{"compound": "H4GeNI3", "space_group": "R3, no. 146", "method": "rev-vdW-DF2", "remark": "doubtful: it relaxed to a cell whose proportions differ from the given one's by over 8%", "formation energy [eV/atom]": -0.5}
{"compound": "TlAuSe", "space_group": "P4/nmm, no. 129", "method": "LDA", "formation energy [eV/atom]": 0.0}
{"compound": "Ba2AlGeP", "space_group": "P21/m, no. 11", "method": "SG4", "formation energy [eV/atom]": -0.7}
{"compound": "La3RhAl3Sn2", "space_group": "P-62m, no. 189", "method": "PET-MAD-S 1.6 (machine-learned potential)", "formation energy [eV/atom]": -0.8}